Simulation summary

When half-Heusler TaCoSb is calculated with r2SCAN meta-GGA, the magnetic moment is 0.00 μB per atom.
When Li2LaScMg2Sb4 (space group P-3m1) is calculated with r2SCAN meta-GGA, the volume is 26.7 A^3/atom.
When YPtSbO6 (space group P312) (temperature: 300) is calculated with r2SCAN meta-GGA, the maximum directional lattice thermal conductivity at 300 K from the Boltzmann transport equation with r2SCAN is 17.38 W/mK, the direction-averaged phonon thermal conductivity of the isotopically pure crystal at 300 K from the Boltzmann transport equation with r2SCAN is 14.88 W/mK, the fractional four-phonon contribution to the inverse lifetime of heat-carrying phonons at 300 K from Boltzmann transport theory at the r2SCAN level is 2.5 %, the MFP below which phonons contribute 50% of κ_lat at 300 K (r²SCAN, BTE) is 63.7 nm, the phononic thermal conductivity κ_ph parallel to the crystallographic a axis at 300 K from the BTE at the r2SCAN level is 17.38 W/mK and the κ_L along b at 300 K (r2SCAN, phonon BTE) is 17.38 W/mK.
When BaIr2P2 (space group P3221) is calculated with r2SCAN meta-GGA, the shear modulus μ is 58 GPa and the Young's modulus of elasticity is 151 GPa.
When ZnTeO3 (space group Pbca) (temperature: 300) is calculated with HSE06 hybrid DFT, the lattice thermal cond. κ_latt ∥ c (T = 300 K, HSE06, Boltzmann eq.) is 1.24 W/mK.
We ran r2SCAN+rVV10 on Sr6Nb7O21 (21-31) (space group R-3, no. 148) and found that its specific surface energy is 1.39 J m-2.
We ran HSE06 hybrid DFT on strontium aluminum tantalate (space group R-3m, no. 166) and found that its calculated band gap is 4.17 eV.
When RbBaP (space group P-42_1m, no. 113) is calculated with r2SCAN+rVV10, the compression modulus is 17 GPa.
When Tl2Zn3S4 (space group Ibam) is calculated with HSE06 hybrid DFT, the calculated band gap is 2.32 eV.
We ran r2SCAN+rVV10 on Bi2BeB2O7 (space group P-421m) and found that its calculated band gap is 2.97 eV.
We ran r2SCAN's bands fitted to HSE06's (with spin-orbit coupling) on half-Heusler LuNiBi (space group F-43m, no. 216) (temperature: 300, bands: hse06, carriers: holes, doping: 19) and found that its band gap used in the calculation (HSE06 with spin-orbit coupling) is 0.09 eV.
We ran r2SCAN meta-GGA on Pt13Ag3 (space group P-6m2, no. 187) and found that its shear modulus μ is 61 GPa and its Young's modulus of elasticity is 167 GPa.